Calculated properties

Hf6PtC4 [Cmcm]
functional: Boltzmann equation in r²SCAN
remark: without scattering by electrons; metallic, and in good metals electrons carry most of the heat; the lattice part leaves out scattering by electrons, so may be too high
lattice thermal conductivity anisotropy ratio κ_max/κ_min at 300 K (BTE, r2SCAN): 2.43
lattice thermal conductivity along the least conductive direction at 300 K (BTE, r2SCAN): 8.40 W/mK
isotropic average of the lattice thermal conductivity tensor at 300 K (Boltzmann transport, r2SCAN meta-GGA): 13.86 W/mK
mean phonon thermal conductivity κ_ph at 300 K and 50 nm grain size calculated with the r2SCAN functional: 6.4 W/mK

Al4 Sr3 Zn1 [Pmmn]
functional: r2SCAN
calculated E_g: 0.00 eV

Fe5Co2 [R-3m], (10-17) surface
functional: r²SCAN+rVV10
surface energy: 3.00 J m-2

HgGeN2 [Pna21]
functional: r²SCAN's bands fitted to HSE06's (with spin-orbit coupling)
HSE06+SOC band gap of the bands used: 1.15 eV